Simulation summary

With r²SCAN+rVV10, we obtain for NaCd2GaTe4 in I-42m a formation energy of -0.58 eV/atom.
Calculations on BaRh3Cu2 in P6/mmm with r2SCAN meta-GGA yield a formation energy of -0.05 eV/atom.
Calculations on Ra2MgReO6 in Fm-3m with r2SCAN meta-GGA yield a formation energy of -2.61 eV/atom.
Calculations on Mg2Ag5Sn in I4/mmm with r2SCAN meta-GGA yield a formation energy of -0.08 eV/atom.